Computed values

According to PET-OMAD-S (machine-learned potential), Hf(Zr) (site 1 of 2) in monoclinic Zr3Ta4C7 (space group C2/m) (1 in 9) has a substitutional energy of -0.08 eV. At the AM05 level, tetragonal Sr2AgAuBi2 (space group P-4m2) shows a V/N of 29.9 Å³/atom. At the GGA-PBEsol level, the (11-20) surface of hexagonal Zr4GeC2S (space group P-6m2) (6.7 Å film) shows an average DOS within approximately ±0.2 eV of the Fermi level of 0.610 states/eV per atom. At the GGA-PBEsol level, MnFeGa2 (space group P4/mmm) shows an average DOS within approximately ±0.4 eV of the Fermi level of 0.727 states/eV per atom, a spin polarisation of the electronic states near the Fermi level of -53.07 % and a largest local magnetic moment (spin contribution) of 2.476 μB. According to r2SCAN+D3(BJ), Hf(Ta) in 2H-tantalum disulphide (space group P63/mmc) (12.5% Hf) has a lattice parameter along the a axis of 3.345 Å, a lattice constant c of 12.12 Å, an average of the 6 shortest interatomic distances from the doping site of 2.520 Å and an atomic volume change ΔΩ/Ω_0 of 1.682 %. According to GGA-PBEsol, the (11-20) surface of rhombohedral Co2MoSi3 (space group R3m) (3.8 Å film) has a surface energy γ of 2.36 J m-2. According to vdW-DF2, Cd substituting for La in La2W3O12 (space group C2/c) (1 in 4) (remark: doubtful: it includes the strain energy of another functional's geometry) has a substitutional energy of 9.21 eV. At the r2SCAN meta-GGA level, Ga(Zn) in tetragonal TaIrRhZn (space group I-4m2) (20% Ga) shows an average DOS within approximately ±0.4 eV of the Fermi level of 0.288 states/eV per atom.